DFT results

According to LDA, rock-salt CsF (space group Fm3̄m, No. 225) (uniaxial strain ε = +0.8% along [001]) (remark: doubtful) has a reciprocal of the direction-averaged inverse hole effective mass of 1.878 m_e.

According to AM05, GaCu₂ScO₄ (space group P3̄m1, No. 164) (remark: doubtful) has a reciprocal of the direction-averaged inverse hole effective mass of 1.048 m_e.

At the PBEsol level, ordered Zn₀.₂₅Cd₀.₇₅Te₀.₇₅S₀.₂₅ (space group Cm, No. 8) shows a reciprocal of the direction-averaged inverse hole effective mass of 0.166 m_e, a G_VRH of 16.98 GPa, a Hill-averaged Young's modulus of 45.55 GPa, a Poisson's ratio from the Hill-averaged bulk and shear moduli of 0.341 and an aggregate compressional wave velocity VP of 3.522 km s⁻¹.

According to r²SCAN+D3(BJ), BiMgCaCl (space group R3̄m, No. 166) has a reciprocal of the direction-averaged inverse hole effective mass of 0.345 m_e.

According to r²SCAN+D3(BJ), CdSb2S4 (space group C2/m) has a reciprocal of the direction-averaged inverse hole effective mass of 0.759 m_e and an ω_max(Γ) of the simulation cell of 330.2 1/cm.

At the WC level, Li₂RbSb (space group R3m, No. 160) shows a reciprocal of the direction-averaged inverse hole effective mass of 0.406 m_e.

At the rev-vdW-DF2 level, CsHSe (space group Pm, No. 6) (remark: doubtful) shows a reciprocal of the direction-averaged inverse hole effective mass of 0.901 m_e.

According to vdW-DF, CsLiS (space group R-3m) (remark: doubtful) has a reciprocal of the direction-averaged inverse hole effective mass of 2.424 m_e.

According to r²SCAN, LaRa₂SbO₆ (space group R3̄, No. 148) (remark: doubtful) has a reciprocal of the direction-averaged inverse hole effective mass of 1.883 m_e, a G_VRH of 63.16 GPa, a Hill-averaged Young's modulus of 162.8 GPa, an elastic constant C11 of 208.4 GPa and an elastic constant C12 of 82.81 GPa.

According to r²SCAN, ordered Mg₀.₂₅Hg₀.₇₅Se₀.₅Te₀.₅ (space group Cmm2, No. 35) (remark: doubtful: the gap is so narrow that the bands may be inverted) has a reciprocal of the direction-averaged inverse hole effective mass of 0.108 m_e.

According to r²SCAN+rVV10, PdNiMnO₆ (space group P312, No. 149) has a reciprocal of the direction-averaged inverse hole effective mass of 2.988 m_e, an ω_max(Γ) of the simulation cell of 622.7 1/cm, a largest atomic spin magnetic moment of 2.658 μB and an enthalpy of mixing ΔH_mix from the P3̄1m end members MnPd₂O₆ and MnNi₂O₆ of 7.920 meV atom⁻¹.

According to PBEsol, CdZnSi2Sb4 (space group I-4) has a reciprocal of the direction-averaged inverse hole effective mass of 0.070 m_e, a G_VRH of 27.70 GPa, a Hill-averaged Young's modulus of 70.90 GPa, an elastic constant C11 of 79.88 GPa, an elastic constant C12 of 40.17 GPa and an elastic constant C13 of 41.69 GPa.

At the PBEsol level, Tl2HfZrS4Cl2 (space group Pm) (remark: doubtful) shows a reciprocal of the direction-averaged inverse hole effective mass of 0.782 m_e.

At the PBEsol level, PbMg3TeSSe2 (space group Cm) (remark: doubtful) shows a reciprocal of the direction-averaged inverse hole effective mass of 0.833 m_e.

According to optB88-vdW, MgSiAs₂ (space group Pna2₁, No. 33) has a reciprocal of the direction-averaged inverse hole effective mass of 0.272 m_e.

According to r²SCAN, ScAcAg₂Se₄ (space group P2/m, No. 10) (remark: doubtful) has a reciprocal of the direction-averaged inverse hole effective mass of 0.338 m_e.

At the PBEsol level, Na2YSbSe4 (space group P2/m) shows a reciprocal of the direction-averaged inverse hole effective mass of 0.378 m_e, a G_VRH of 24.44 GPa, a Hill-averaged Young's modulus of 60.94 GPa, a Poisson's ratio from the Hill-averaged bulk and shear moduli of 0.247 and an aggregate compressional wave velocity VP of 3.923 km s⁻¹.

According to HISS, ZnAuCuGeS₄ (space group I4̄, No. 82) has a reciprocal of the direction-averaged inverse hole effective mass of 0.468 m_e.

According to r²SCAN+D3(BJ)-ATM, HgCaO₂ (space group P6₃/mmc, No. 194) has a reciprocal of the direction-averaged inverse hole effective mass of 1.214 m_e.

At the r²SCAN+rVV10 level, LaSi2NbO8 (space group I-4) shows a reciprocal of the direction-averaged inverse hole effective mass of 1.191 m_e.

At the PBEsol level, KRb3Sr4Bi3As (space group I4mm) (remark: doubtful) shows a reciprocal of the direction-averaged inverse hole effective mass of 0.873 m_e.

At the r²SCAN+D3(BJ)-ATM level, Ga₃Zn₃Sb₂AsS₃ (space group Cm, No. 8) shows a reciprocal of the direction-averaged inverse hole effective mass of 0.173 m_e and an enthalpy of mixing ΔH_mix from the R3m end members ZnGaAsS and ZnGaSbS of 2.791 meV atom⁻¹.

According to r²SCAN, NaLi2Nb3O6 (space group Cm) has a reciprocal of the direction-averaged inverse hole effective mass of 0.717 m_e, an ω_max(Γ) of the simulation cell of 640.4 1/cm and an enthalpy of mixing ΔH_mix from the R3m end members LiNbO₂ and NaNbO₂ of 21.04 meV atom⁻¹.

According to HLE17, Zn2SiO4 (space group I-42m) has a reciprocal of the direction-averaged inverse hole effective mass of 2.411 m_e.